{"compound": "Tl₂P₂S₆", "space_group": "Immm", "method": "r2SCAN+rVV10", "crystal density [g/cm^3]": 4.54, "E_hull (compound itself excluded from the hull) [meV atom⁻¹]": -47, "crystal binding energy relative to isolated atoms [eV atom⁻¹]": 3.44}
{"compound": "CaNpAl₄", "space_group": "F4̄3m", "method": "r2SCAN", "ΔEf [eV atom⁻¹]": -0.34}
{"compound": "TlCd(NO₂)₃", "space_group": "Cm", "method": "r2SCAN", "crystal density [g/cm^3]": 4.56, "E_hull (compound itself excluded from the hull) [meV atom⁻¹]": 136, "crystal binding energy relative to isolated atoms [eV atom⁻¹]": 3.60}
{"compound": "ZnGaAlTe4", "space_group": "I-4", "method": "r2SCAN+rVV10", "calculated VBM–CBM gap [eV]": 1.49}
{"compound": "α-copper(II) orthovanadate", "space_group": "P1̄", "method": "r2SCAN", "crystal density [g/cm^3]": 4.50, "E_hull (compound itself excluded from the hull) [meV atom⁻¹]": 0, "observed": "density = 4.5 g/cm³ (mcbirneyite, calculated from X-ray cell)"}
{"compound": "rock-salt NaCl", "space_group": "Fm3̄m", "method": "LDA", "crystal density [g/cm^3]": 2.38, "observed": "density = 2.165 g/cm³ (halite, 298 K)"}
{"compound": "Co₇H", "space_group": "R3̄", "method": "r2SCAN", "calculated VBM–CBM gap [eV]": 0.00}
{"compound": "Li₄OsTaO₇", "space_group": "P1", "method": "r2SCAN", "largest local moment [μB]": 1.25, "spontaneous magnetization [T]": 0.00, "lowest energy among non-FM spin configurations, referenced to FM [meV per magnetic atom]": -15}
{"compound": "NbRuPd₂", "space_group": "P4/mmm", "method": "r2SCAN", "G [GPa]": 108, "Young's modulus [GPa]": 280}
{"compound": "Cr3S2Cl2", "space_group": "P-1", "method": "r2SCAN+rVV10", "atomic volume [Å³ per atom]": 18.9}
{"compound": "V₅O₁₂", "space_group": "Imm2", "method": "r2SCAN+U", "crystal density [g/cm^3]": 3.77, "E_hull (compound itself excluded from the hull) [meV atom⁻¹]": 160}
{"compound": "KB₃CN₂", "space_group": "Amm2", "method": "r2SCAN", "net magnetization [Bohr magnetons per atom]": 0.00}
{"compound": "K3Rh8As4Te4", "space_group": "I4/mmm", "method": "r2SCAN+rVV10", "crystal density [g/cm^3]": 6.51, "E_hull (compound itself excluded from the hull) [meV atom⁻¹]": 146, "crystal binding energy relative to isolated atoms [eV atom⁻¹]": 4.31, "DOS(EF) [per eV per atom]": 0.64}
{"compound": "dipotassium hexachlorotungstate", "space_group": "Fm3̄m", "method": "PBE", "ΔEf [eV atom⁻¹]": -1.40, "observed": "formation enthalpy = -1380 kJ/mol (single crystal, 298 K)"}
{"compound": "NaAgP₂S₆", "space_group": "F222", "method": "HSE06", "calculated Eg (direct) [eV]": 3.04, "crystal density [g/cm^3]": 2.12, "E_hull (compound itself excluded from the hull) [meV atom⁻¹]": 62}
{"compound": "NaHfI5", "space_group": "P-1", "method": "r2SCAN", "atomic volume [Å³ per atom]": 42.1}
{"compound": "Ba₂InRuO₆", "space_group": "Fm3̄m", "method": "r2SCAN", "net magnetization [Bohr magnetons per atom]": 0.00}
{"compound": "Fe₂UO₆", "space_group": "C2/m", "method": "r2SCAN", "net magnetization [Bohr magnetons per atom]": 0.00}
{"compound": "KP₂O₅F", "space_group": "P1", "method": "HSE06", "calculated Eg (direct) [eV]": 7.01}
{"compound": "FrBiF6", "space_group": "Fm-3m", "method": "r2SCAN", "ΔEf [eV atom⁻¹]": -2.35}
{"compound": "caesium thorate", "space_group": "Immm", "method": "r2SCAN+rVV10", "net magnetization [Bohr magnetons per atom]": 0.00}
{"compound": "Ti₆MoIr", "space_group": "Pmmn", "method": "r2SCAN", "net magnetization [Bohr magnetons per atom]": 0.00}
{"compound": "BeGeAs2", "space_group": "I-42d", "method": "r2SCAN+rVV10", "atomic volume [Å³ per atom]": 19.6}
{"compound": "Rb₂SiS₃", "space_group": "C2/m", "method": "HSE06", "calculated Eg (direct) [eV]": 4.00}